[r2SCAN+U+rVV10] triclinic AgCoF6 (space group P-1), at a temperature of 300 K: κ_lat = 4.1 W/mK, phonon thermal conductivity of the isotopically pure crystal = 4.1 W/mK, lattice thermal conductivity at a crystallite size of 100 nm = 3.3 W/mK, lattice thermal diffusivity = 1.5 mm²/s, ρc_v = 2.76 MJ/(m³ K), specific-heat-weighted anharmonic phonon linewidth in percent of frequency = 3.4
[r2SCAN meta-GGA] Bi2PdO4 (space group P4/ncc), at 300 K: a-axis lattice thermal conductivity = 4.9 W/mK, lattice thermal conductivity along the b axis = 4.9 W/mK, lattice part of the thermal conductivity along c = 5.7 W/mK